Simulation summary

Formula & Case & Theory & Remark & Result \\
\hline
heavily nitrogen-doped 3C-SiC (F-43m) with 0.926% silicon-site substitution (4.5×10²⁰ cm⁻³) & periodic doping, neutral charge state, lattice vectors held at pristine r2SCAN values, 3m symmetry at the dopant, SOC off & r2SCAN & not checked against measurements; one dopant per cell can't show mixed charge states & host-band free-carrier count per dopant 0.00 \\
hexagonal SiC (4H, P6₃mc) with 1.3×10²¹ Sn atoms/cm³ occupying 2.78% of the C positions & ordered neutral h-site dopants, 4 Si neighbors, undoped-host lattice (r2SCAN), site sym. 3m, w/o SOC & HSE06 on r²SCAN geometries & not checked against measurements; another form is close in energy, and other methods may prefer it & host-band free-carrier count per dopant 0.00; computed E$_g$ between filled and empty bands (doped supercell, sampled k-points) 1.645 eV \\
4H-SiC (P63mc) with Sn on 2.08% of the C sites (1.0×10²¹ cm⁻³) & periodic array of neutral dopants, site beside 4 Si (hexagonal), at the undoped r2SCAN lattice, site symmetry 3m, no spin-orbit coupling & r2SCAN & not checked against measurements; another form is close in energy, and other methods may prefer it & host-band free-carrier count per dopant 0.00 \\
In$_2$O$_3$ (space group Ia-3) with 6.25% of the In atoms replaced by Sb (1.9×10²¹ cm⁻³) & uncharged dopants in a regular array, each next to 6 oxygen atoms, r2SCAN lattice as before doping, SOC ignored & TASK on r²SCAN geometries & not checked against measurements; one dopant per cell can't show mixed charge states & host-band free-carrier count per dopant 0.00 \\